Computed values

According to MACE-MPA-0 (machine-learned potential), cubic WIrNi4 in F-43m, No. 216 (-1% biaxial strain in the (001) plane) has an energy relative to the unstrained cell of 4.076 meV/atom and a mean in-plane stress, positive in tension of -5.514 GPa.

At the PBEsol level, tetragonal Ti3Ru2Fe in P4/mmm, No. 123 shows a density of states within about 0.2 eV of the Fermi level of 0.324 states/eV per atom.